Computed values

| formula | case | theory | remark | segregation energy from substitutional solution in the IrAl bulk (negative when the solute is bound) [eV] |
|---|---|---|---|---|
| Ta_Ir at the Σ5 (310)[001] STGB of CsCl-type IrAl | substitutional at the most open Ir site, one solute per 0.85 nm² | r²SCAN | not checked against measurements | -2.05 |